DFT results

Formula	Case	Functional	Remark	log10 of the forward rate coefficient in s⁻¹ at 200 °C	log10 of the forward rate coefficient in s⁻¹ at 300 °C	log10 of the forward rate coefficient in s⁻¹ at 400 °C
the reaction RhF6* → RhF5* + F* on Rh(111) precovered with 6.0 NH per nm²	1.01 nm² cell	harmonic transition-state theory on rev-vdW-DF2	this method missed its lab check on clean surfaces' barriers; the layer rearranges into a higher form than its reference, and a lower one may exist; may be too fast, as any rise to the separated fragments isn't counted	5.3	6.5	7.4
decomposition of surface-bound MoI4 to surface-bound MoI3 and I on Mo(110) with 3.6 coadsorbed C2H5 per nm²	1.12 nm² surface supercell	harmonic transition-state theory on r2SCAN+rVV10//rev-vdW-DF2	the same calculation in rev-vdW-DF2 missed its lab check on clean surfaces' barriers; an adsorbed state may be short-lived; it may split as it lands; the barrier may be too high, as the path starts above the reactants' lowest state; the saddle has no imaginary mode on a rigid slab; the layer rearranges into a higher form than its reference, and a lower one may exist; may be too fast, as any rise to the separated fragments isn't counted	8.4	9.1	9.7